gas-phase reaction SF5 → SF4 + F by PBE0-D3(BJ) → S-F bond length to the leaving ligand in the reactant 1.605 Å, summed Wiberg-Mayer bond order to the departing ligand 0.65, inverse compliance constant of the breaking bond 366 N/m, net Bader charge on the leaving group in the reactant -0.65 e, D_e (frozen fragment geometries) 206 kJ/mol
gas-phase reaction SF → S + F by PBE0-D3(BJ) → S-F bond length to the leaving ligand in the reactant 1.596 Å, summed Wiberg-Mayer bond order to the departing ligand 0.93, inverse compliance constant of the breaking bond 518 N/m, net Bader charge on the leaving group in the reactant -0.64 e, D_e (frozen fragment geometries) 354 kJ/mol